DFT results

Q: What does transition-state theory on optB88-vdW//r²SCAN+rVV10 (no better than guessing on published processes) give for the initial uptake of RuO4 after the inhibitor acetylacetone (enol) (100 Pa; a full layer wherever it stays) on clean TiN(100) versus NH2/NH-terminated amorphous Si3N4 (4.3 and 4.3 nm⁻², respectively) (precursor pressure at the surface 10 Pa) (remark: r2SCAN+rVV10 missed its lab check on sticking probabilities; first steps on ideal surfaces, not a film's selectivity; one patch of a glass that a learned potential made; the limits are for a further step that takes 1 s or no time; the slab has a lower form; this approach missed its lab check on selectivity; uptake on TiN(100) is rough)?
A: The lower limit of log10 of the uptake rate on TiN(100) over that on Si3N4 at 350 °C is 0.9 and the upper estimate of the log10 relative uptake rate, TiN (100) versus Si3N4, at 350 °C is 3.7.